Formula, Symmetry, System, Functional, Remark, Result
BiMo3Te3, Imma, (102) surface, r²SCAN+rVV10, -, surface energy 0.28 J/m2
CuCrO4, Cmcm, -, r²SCAN+U, -, largest atomic moment 0.72 μB; magnetisation 0.00 T; lead of parallel spins over the best other order -3 meV per magnetic atom
Lu3Se4, C2/m, -, r²SCAN+rVV10, -, shear modulus 41 GPa; Young's modulus 100 GPa
Ba2La2Nd2Mg3HfTa2O18, P21/c, -, HSE06, 4f levels left out, calculated band gap 5.81 eV